DFT results

Crystal & Case & Theory & Ionization energy [eV] \\
\hline
CdSb2Si & film, in (110) orientation,, about 9 Å thick (on the ordered crystal's own axes), with As for the outermost Sb & HISS & 5.4 \\